Simulation summary

BaSrF4 (P4/mmm) by SCAN -> mean atomic volume 17.8 A^3/atom
Zr$_2$HCl (P$\bar{4}$m2, tetragonal), Zr-site Hf, site fraction 1/16 by DFT (PBE) -> lattice parameter a 3.213 Å, c-axis lattice parameter 6.634 Å, mean dopant-site bond length (CN = 2) 1.983 Å, ΔV$_{atom}$/V$_{atom}$ -0.090 %
Ti$_2$SiGe (Pmmm, orthorhombic), Si-site In, site fraction 1/8 by AM05 (remark: doubtful: it includes the strain energy of another functional's geometry) -> substitution energy 1.27 eV
NiCo$_2$Fe (P3m1, trigonal), neutral Ni vacancy, 36-atom host supercell by DFT (r2SCAN) -> mean density of states in a window of roughly ±0.4 eV centred on E$_F$ 0.761 states/eV per atom, spin polarisation in the vicinity of the Fermi level -63.24 %, total spin magnetic moment of the cell 61.17 μB, maximum local spin moment 2.850 μB
SrB6 (Pm-3m), (110) surface, 8.9 Å film by DFT (r2SCAN) -> surface energy 3.03 J m-2
α-cristobalite silicon(IV) oxide, Si-site Sb, 25% Sb doping by DFT (r2SCAN) -> total spin magnetic moment of the cell 1 μB, maximum local spin moment 0.225 μB
Cd$_3$Nb$_2$Sb$_3$P (R3m, rhombohedral) by DFT (r2SCAN) -> ρ 6.301 g cm⁻³, ⟨d$_{NN}$⟩ 2.559 Å, lattice parameter a 8.983 Å, c-axis lattice parameter 10.40 Å, average distance from P to its 5 nearest neighbors 2.500 Å, average distance from Sb to its 5 nearest neighbors 2.808 Å
HgCaAs (P$\bar{6}$2m, hexagonal) by PET-OMAD-S (machine-learned potential) -> formation enthalpy -0.67 eV/atom
α-nickel sulphide(10$\bar{1}$0) surface (P6$_3$/mmc, hexagonal), slab thickness = 12.0 Å by DFT (LDA) -> workfunction 5.38 eV
WNbCN(11$\bar{2}$0) surface (P3m1, trigonal), slab thickness = 5.9 Å by BLYP -> mean density of states in a window of roughly ±0.2 eV centred on E$_F$ 0.641 states/eV per atom
Ge$_2$BiSb$_3$Te$_8$ (P1, triclinic), Ge-site B (site 2 of 2), site fraction 1/4 by DFT (PBE) -> substitution energy 1.75 eV
Ta$_2$AsP(010) surface (Imm2, orthorhombic), slab thickness = 6.8 Å by SevenNet-l3i5 (machine-learned potential) -> surface energy 2.06 J m-2